Calculated properties

## Al2La (Fd-3m), antisite disorder, long-range order parameter 0.76, where 1 is ordered and 0 random
DFT (PBEsol) results
remark: from only two cells; the lattice partly rebuilt itself on relaxing
typical nearest-neighbour La–La separation: 3.42 Å
typical shortest La–Al distance for each La atom: 3.17 Å
typical nearest-neighbour Al–Al separation: 2.75 Å